crystal, theory, energy change from the start [eV]
"HfO2: the (−111) surface of monoclinic HfO2 with 1 N, 1 O and 2 H added, structure 43c9a4", r2SCAN, -5.37
"SiO2: α-quartz with 2 N, 1 P and 1 H added, and 1 O and 1 Si removed, in charge state +1, structure 04a622", r2SCAN, -2.02